First-principles data

Compound; Symmetry; Case; Functional; Remark; Result
rock-salt TaC; Fm-3m; Rh on Ta's site; GGA-PBEsol; not checked against measurements; "ΔE^f (hydrostatic, ΔV/V_0 = -1.5%) -33 meV; ΔE^f (hydrostatic, ΔV/V_0 = +1.5%) 28 meV; change in defect formation energy at -2% biaxial strain in the (001) plane -115 meV; change in defect formation energy at +2% biaxial strain in the (001) plane 31 meV; formation energy change ΔE_form (uniaxial stress ∥ [100], -1% strain) -19 meV; formation energy change ΔE_form (uniaxial stress ∥ [100], +1% strain) 9 meV"
N-adsorbed InP(110) (θ = 4.1 N/nm², initially adsorbate-free surface); -; 1.47 nm² supercell; r2SCAN+rVV10; a rebuilt layer, which a real surface needn't reach; "mean net atomic charge (Bader) before modification, surface In that gains 1 added N neighbors 0.91 e; mean net atomic charge (Bader) after modification, surface In with 1 added N neighbors 1.10 e; initial mean bond distance to back-bonded P neighbors, intact bonds, for surface In that takes up 1 added N 2.552 Å; mean In–P back-bond length after modification, intact back bonds of surface In bonded to 1 added N 2.581 Å"
wurtzite aluminium nitride; P6_3mc; Co(Al), charge +1, spin 5/2, about C3v symmetry, nucleus: Al with 4 N at 1.89 Å, 4.99 Å from the atom with the most spin; DD-PBE0 on HSE06 geometries; -; "aluminum-27 nuclear quadrupole coupling eQV_zz/h 0.83 MHz; spin-up minus spin-down electron count in the atom's Voronoi cell 0.000 electrons"
short-circuited TiN(111)/Pca2_1-ZrO2(001)/TiN(111) heterostructure with each electrode terminated by its Ti plane; -; 8 cation planes thick, rock-salt TiN strained to fit the film, abrupt single-domain model, polarization counted from cubic fluorite, with 1/2 O removed and 1/2 F added for each outermost cation at its top interface, polarized away from the top interface, planes counted from the interface that the polarization points away from; r2SCAN+rVV10; not checked against measurements; "electronic density of states D(E_F) in cation layer 7 0.11 per eV per cation; electronic density of states D(E_F) in cation layer 8 0.36 per eV per cation"
bare, unpassivated (110) RuAl; -; "surface Ru atom (bonded to 6 Al and 4 Ru, and to 3 C of the adsorbate; 0.4 Å above the adsorbate-free surface's top heavy atom) beside intact adsorbed (2,4-dimethylpentadienyl)(ethylcyclopentadienyl)ruthenium, adsorbate coverage of 1.00 per nm²"; PBEsol ΔSCF on r2SCAN+rVV10 geometries; "its lab check passed, but had no case like this; partly dissociated, with a bond stretched by over 18%"; Ru 3d5/2 binding energy shift relative to the substrate peak 0.71 eV
non-crystalline Ga-Zn oxide of metal composition Ga:Zn = 1:1; -; "Ga atom (bonded to 4 O; 3.96 Å from the defect) at interstitial H (charge -1; as a hydroxyl; nearest metals Zn at 2.2 Å, Zn at 2.3 Å, Ga at 2.4 Å, Ga at 2.5 Å and Zn at 2.6 Å)"; r²SCAN; "not checked against measurements; a learned potential made the glass; metals trap two of the electrons; includes a lasting rearrangement of the glass; without the cell's charged background, about 0.2 eV higher per unit of positive charge; with the core hole its sign may differ"; "initial-state Ga 1s binding energy relative to the average for gallium in the defect-free film 0.23 eV; Ga 1s BE shift (initial state only, same atom, defective minus pristine) -0.03 eV"
a-InGaZnO4 with 6.9 surface OH sites per nm²; -; "gain peak (mostly the O-H stretch of hydrogen-bonded OH bonded to Ga and In; the higher in wavenumber of 2 such) in the infrared difference spectrum (after less before, reacting groups only, field normal to the surface, 20 cm-1 line width) of the step O-H* + O-WF5* → (O)2WF4* + HF (earlier: WF6 binds at O-H and loses F as HF), 1.2 nm² surface cell"; r2SCAN+rVV10; "not checked against measurements; one small patch, and a learned potential made the glass; the product may have lower forms"; gain in integrated IR intensity per cell, taken as that of one line of matching height 47 km/mol
pristine (100) face of TiN; -; ordered monolayer of the thiol C11H22S (R-SH → RS* + ½ H2, R = undec-10-enyl), 1-molecule cell, 3.74 molecules/nm²; optB88-vdW on rev-vdW-DF2 geometries; "not checked against measurements; noisy by about 0.05 eV"; work function of the bare surface 3.20 eV
the reaction CH3CCH3* → CH3CCH2* + H* on Al/Cu-terminated θ-CuAl2(101); -; -; r2SCAN+rVV10//rev-vdW-DF2; not checked against measurements; reaction energy with each species adsorbed separately -0.31 eV
a free-standing (001) film of 6 cation layers cut from monoclinic (P21/c) ZrO2; -; 2×1 cell, bare, doped with 1 Ti for Zr per 54 Å² cell, dopants in the second cation layer; r2SCAN on r2SCAN+rVV10 geometries; the same calculation in r2SCAN+rVV10 missed its lab check; E_seg (vs. middle of the film, negative = favorable) -0.230 eV per Ti
a-InGaZnO (In:Ga:Zn = 5:1:3); -; "In atom (with a share of the trapped electrons; neighbours O at 2.12, 2.13, 2.15 and 2.36 Å; nearest metal In at 2.90 Å; 1.72 Å from the defect) at an O vacancy holding one H (charge -1; as H on metal; the missing O was bonded to 4 In; nearest metals In at 1.7 Å, In at 1.8 Å, In at 2.2 Å, In at 2.4 Å and Zn at 3.2 Å)"; r²SCAN; "such values missed their lab check, which had only other elements; a learned potential made the glass; it may ionize in a larger cell; metals trap two of the electrons, and in HSE06 such forms are almost never as stable as charge +1"; "¹¹⁵In NMR quadrupolar coupling parameter C_Q -187 MHz; asymmetry η_Q of the quadrupole coupling tensor 0.46"
cubic diindium trioxide; -; Be(In), charge 0, spin 1/2, on the In site with 6 O at a mean 2.19 Å, about C1 symmetry, nucleus: In with 6 O at 2.18 to 2.20 Å, 3.7 Å from the atom with the most spin; PBEsol on HSE06 geometries; "a lower, rearranged state exists; the isotropic part lacks core polarization"; "isotropic hyperfine coupling constant a_iso for ¹¹⁵In -20.8 MHz; anisotropic ¹¹⁵In hyperfine interaction constant b (A∥ = a + 2b) -0.62 MHz"
wurtzite BeO; P63mc; B on Be's site, net spin 0 μB at charge +1 and 1 μB at charge 0; r²SCAN; one charge is never the lowest (negative U); "generalised configuration coordinate offset ΔQ between the +1 and 0 charge states 2.75 amu^½ Å; maximum atomic displacement between charge states +1 and 0 0.67 Å"
reaction of Si(SiH3)2(OH)-H with H3O⁺ in water that cleaves the Si-H bond by acid hydrolysis (cluster model of silicon); -; direct reaction in 1 M etchant without forming an adduct, 3 extra explicit solvent waters; LC-ωPBE-D3(BJ)/SMD//B3LYP-D4; "this method missed its lab check; probably too high, as the hydronium must stay beside the bond"; "ΔG‡ at 25 °C (maximum rise in G from the reactants or any prior minimum) 117.6 kJ mol⁻¹; lg(k/s⁻¹) per bond from Eyring theory at 25 °C and c(etchant) = 1 mol/L -7.8"
Si segregated to the Ir(111)/Ru(0001) coherent interface; -; most stable site, one solute atom per 0.77 nm², matched at 1:1 surface cells, rotated by 0°, Ru strained by 0.5% and 0.5%; r²SCAN; an idealized interface, with no sites tried inside the Ru; "shortest Si-Ir distance from the solute 2.69 Å; net atomic charge of the Si solute (Bader) 0.96 e; Voronoi volume V_V of solute Si 14.0 Å³"
wurtzite gallium mononitride; -; In(Ga)–V(Ga) pair, charge -1, spin 1, about Cs symmetry, nucleus: Ga with 4 N at 1.92 to 1.95 Å, 1.92 Å from the atom with the most spin, mean of 2 alike; HSE06; the isotropic part lacks core polarization; "⁶⁹Ga A-tensor eigenvalue of least magnitude -50.2 MHz; intermediate-magnitude principal value of the ⁶⁹Ga hyperfine tensor -51.5 MHz; ⁶⁹Ga principal hyperfine coupling constant (largest in magnitude) -51.9 MHz"
CH3O* → HCHO* + H* on Si/Ti-terminated Ti5Si3(0001); -; -; harmonic transition-state theory on RPBE//rev-vdW-DF2; the program warned about an electronic state; "log10 k_fwd (s⁻¹) at 200 °C 2.6; log10 k_fwd (s⁻¹) at 300 °C 4.2; log10 k_fwd (s⁻¹) at 400 °C 5.4; base-10 logarithm of the per-site reverse rate constant in s⁻¹ at 300 °C and unit coverages -0.6"
monoclinic HfO2; P21/c; S on O's site next to a vacancy of Hf, charge -1, spin 1/2, on the O site with 3 Hf at a mean 2.08 Å, about C1 symmetry, nucleus: O with 2 Hf at 1.96 to 1.98 Å, 2.37 Å from the atom with the most spin; r2SCAN on HSE06 geometries; this charge is never the stable one; "e²qQ/h for ¹⁷O -1.96 MHz; spin-up minus spin-down electron count in the atom's Voronoi cell 0.190 electrons"
clean Si(100) (p(2×2), buckled dimers); -; one impact of a neutral 25 eV Kr atom, normal incidence, impact line 1.79 Å from a top Si atom and 0.84 Å from another Si atom 1.4 Å below the top, slab at 0 K; r2SCAN molecular dynamics; one trajectory, not a mean; "residual kinetic energy of the retained atoms when the run ends at 483 fs 6.18 eV; ΔE_pot(t_end = 483 fs) 8.29 eV; total energy absorbed by the damping that represents the bulk at the final time of 483 fs 7.13 eV"
zincblende gallium monoarsenide; -; Sn(Ga)–V(As) pair, charge +1, spin 1/2, about Cs symmetry, nucleus: As with 4 Ga at 2.44 to 2.48 Å, 2.48 Å from the atom with the most spin, mean of 2 alike; DD-PBE0 on HSE06 geometries; this charge is never the stable one; spin-up minus spin-down electron count in the atom's Voronoi cell 0.057 electrons
O-enriched TiN(001)/monoclinic HfO2(010)/TiN(001) heterostructure (O excess of 7.5 nm⁻²); -; "Hf atom (bonded to 6 O at 2.02 to 2.19 Å; 2.0 Å from the defect's centre; 3.4 Å into the monoclinic HfO2(010) from the electrode's outer plane) at an O vacancy (4.1 Å into the monoclinic HfO2(010) from the electrode's outer plane) in a stack"; PBEsol ΔSCF on r2SCAN geometries; "atoms' shifts narrowly missed their lab check; one small model of the interface; includes a wider rearrangement of the stack; atoms move off their sites; the defect has rebonded away from its first site; a lower structure may be missing; the oxide's binding energies are probably too high"; ΔE_B(Hf 4f) relative to HfF4 vapor (solid referred to the Fermi level, vapor to the vacuum level) -8.55 eV
amorphous In-Zn oxide (In:Zn = 2:1); -; In atom (bonded to 6 O at 2.16 to 2.33 Å), defect-free, quenched sample 3; LAK on r2SCAN geometries; "such values missed their lab check, which had only other elements; a learned potential made the glass; the sign means little, as η is near 1"; ¹¹⁵In NMR quadrupolar coupling parameter C_Q 134 MHz
monoclinic zirconium(IV) oxide; -; Ba(Zr), total magnetization (μB): 2 for q = +2, 1 for q = +1; DD-r2SCAN; "the same atoms are lower as another defect; such values missed their lab check"; "effective phonon frequency ħΩ for charge state +2 in the +2/+1 configuration coordinate diagram 32 meV; E(q = +1, R_eq of q = +2) − E(q = +1, R_eq of q = +1) 1.49 eV; S_HR in charge state +1, from the geometry of charge state +2 37; effective phonon frequency ħΩ for charge state +1 in the +2/+1 configuration coordinate diagram 37 meV; PL FWHM (0 K, electron capture, initial charge +2) 0.61 eV"
unpassivated NiO(100) surface; -; reaction Ni* + 2 HCl(g) + 2 CO(g) → Ni vacancy holding 2 H + NiCl2(CO)2(g) at a top Ni atom (originally bonded to 5 O), 1.38 nm² supercell; r2SCAN+rVV10; not checked against measurements; energy change of the overall reaction per etched atom -1.35 eV
B3 aluminium arsenide; -; Ni(Al), neutral charge state, spin moment 3 μ_B, defect density 1×10²⁰ cm⁻³; r2SCAN + T-matrix and Boltzmann transport; "this method missed its lab check; leaves out scattering by the defect's spin or reorientation"; "lattice thermal conductivity (LTC) at T = 200 K 82.5 W/(m·K); lattice thermal conductivity (LTC) at T = 400 K 44.5 W/(m·K); lattice thermal conductivity (LTC) at T = 600 K 30.1 W/(m·K)"
amorphous Y2Si2O7; -; one N2 molecule, at one cell's bottleneck, in a ring of 4 Y, 2 Si and 6 O atoms, centred 1.15 Å from the nearest atom of the undisturbed glass, closest contact N to O 2.32 Å; r2SCAN+rVV10; "a learned potential made the glass; bonds of the glass change; a lower path may be missing"; "jump length across the barrier 5.6 Å; maximum net host-atom displacement Δr_max for the jump 0.5 Å; single-hop migration barrier from the shallower site (coarser settings) 1.82 eV; energy barrier for that single jump from its lower-energy side at coarser settings 2.37 eV"
gas-phase dissociative ionization e⁻ + W(CO)5(PMe3) → W(CO)4(PMe3) + CO⁺ + 2 e⁻; -; -; r2SCAN-D4//ωB97X-D3(BJ); not checked against measurements; thermodynamic threshold (T = 0 K) 15.97 eV
a-InGaZnO (In:Ga:Zn = 1:3:2); -; "Ga atom (bonded to 4 O; 3.24 Å from the defect) at an O vacancy with one H 3.9 Å away (charge -1; as H on metal; the missing O was bonded to 2 Ga and 1 Zn; the metals nearest to the vacant site are Zn at 1.2 Å, Ga at 1.8 Å, Ga at 2.2 Å, Zn at 3.1 Å and Zn at 3.6 Å)"; HSE06 on r2SCAN geometries; "such values missed their lab check; a learned potential made the glass; metals trap two of the electrons, and in HSE06 such forms are almost never as stable as charge +1; includes a lasting rearrangement of the glass"; ⁷¹Ga C_Q -18.9 MHz
a-InGaZnO (In:Ga:Zn = 5:1:6); -; "O atom (neighbours Ga at 1.91 Å (which has 3 O), In at 2.10 Å (5 O), In at 2.20 Å (5 O); 3.1 Å from the defect) at an O vacancy with one H 2.0 Å away (charge -1; as H on metal; the missing O was bonded to 1 In, 1 Ga and 1 Zn; the metals nearest to the vacant site are Zn at 1.6 Å, Ga at 1.7 Å, In at 2.3 Å, Zn at 3.4 Å and In at 3.4 Å)"; r²SCAN; "such values missed their lab check; a learned potential made the glass; it may ionize in a larger cell; metals trap two of the electrons, and in HSE06 such forms are almost never as stable as charge +1"; "C_Q (e²qQ/h) of ¹⁷O -3.95 MHz; asymmetry η_Q of the quadrupole coupling tensor 0.78"
the aqueous oxidation of the Si-H bond of Si(SiH3)F2-H (a cluster model of silicon) by H2SO5; -; 3 further explicit waters, etchant at 1 mol/L, its parts already together, multistep oxidation; ωB97M-V/C-PCM//B3LYP-D4; "this method missed its lab check; in ωB97M-V/SMD it lies below a neighboring minimum, so is no barrier from that side"; ΔG‡(TS1) vs. separated reactants (Si–O formation + H transfer, 25 °C) 67.6 kJ mol⁻¹
atomic O on the Si-terminated hexagonal MoSi2(10-11) surface; -; oxygen coverage of 1.4 nm⁻², most stable position; RPBE on rescaled rev-vdW-DF2 geometries; the same calculation in rev-vdW-DF2 missed its lab check on pure metals; reaction energy for H2O(g) → O(ads) + H2(g) (negative if exothermic) -0.76 eV
Cl solute at the fcc Ir Σ5 (001) twist boundary; -; occupying Ir lattice sites, 2.71 solutes per nm²; LAK + Landauer transport; "the same calculation in r2SCAN missed its lab check on pure metals' clean boundaries; may not be converged"; "added area-specific resistance vs. the undoped boundary 0.172 fΩ m²; AR 0.796 fΩ m²; mean electron reflectance 61.3 %; Landauer conductance divided by cross-sectional area 0.7707 ×10¹⁵ S/m²"